Task: estimate the HSE06 hybrid DFT result for a nearest-neighbor Ge$_\text{Zr}$–Si$_\text{Zr}$ pair in m-O$_2$Zr (charge +1, spin 1/2, about C1 symmetry, nucleus: Ge with 5 O at 1.80 to 1.93 Å, part of the defect, 4.77 Å from the atom with the most spin).
Answer: ⁷³Ge quadrupolar coupling constant -23.0 MHz, EFG asymmetry (V$_{xx}$ − V$_{yy}$)/V$_{zz}$ 0.13 and atomic spin population (Voronoi partitioning) 0.000 electrons

Q: What does PBEsol on HSE06 geometries give for Al on Ge's site next to N on O's site in α-quartz GeO2 (P3121) (charge +1, spin 1/2, about C1 symmetry, nucleus: Ge with 4 O at 1.71 to 1.77 Å, 4.21 Å from the atom with the most spin) (remark: the sign means little, as η is near 1)?
A: The ⁷³Ge quadrupolar coupling constant is -21.5 MHz.

Task: estimate the HSE06 hybrid DFT result for a nearest-neighbor Ge$_\text{Al}$–Mg$_\text{Al}$ pair in α-Al$_2$O$_3$ (R$\bar{3}$c, no. 167) (charge -1, spin 1/2, about C3 symmetry, nucleus: Ge with 6 O at 2.02 to 2.04 Å, part of the defect and with the most spin) (remark: this charge is never the stable one).
Answer: ⁷³Ge quadrupolar coupling constant 6.25 MHz, EFG asymmetry (V$_{xx}$ − V$_{yy}$)/V$_{zz}$ 0.00, atomic spin population (Voronoi partitioning) 0.404 electrons, s-orbital spin population in the atom's PAW sphere 0.420 electrons, integrated p spin density inside the atomic PAW sphere 0.015 electrons and d contribution to the site's PAW-sphere spin magnetisation -0.002 electrons

Task: estimate the PBEsol on HSE06 geometries result for a nearest-neighbor Ge$_\text{C}$–C$_\text{i}$ pair in cubic diamond (C) (charge -1, spin 1/2, about Cs symmetry, nucleus: Ge with 5 C at 1.80 to 2.08 Å, part of the defect, 2.43 Å from the atom with the most spin).
Answer: ⁷³Ge quadrupolar coupling constant 22.3 MHz and atomic spin population (Voronoi partitioning) 0.002 electrons

Task: estimate the r2SCAN on HSE06 geometries result for a nearest-neighbor Ge$_\text{Y}$–Zr$_\text{Y}$ pair in C-type O$_3$Y$_2$ (charge +1, spin 1/2, on the Y site with 6 O at a mean 2.28 Å and the Y site with 6 O at a mean 2.28 Å, about C1 symmetry, nucleus: Ge with 3 O at 1.84 to 1.90 Å, part of the defect and with the most spin) (remark: this charge is never the stable one).
Answer: ⁷³Ge quadrupolar coupling constant -17.8 MHz and atomic spin population (Voronoi partitioning) 0.469 electrons